First-principles data

compound & space group & functional & formation energy [eV/atom] \\
\hline
Ba3SeTe2 & P-3m1 & PBEsol & -1.86 \\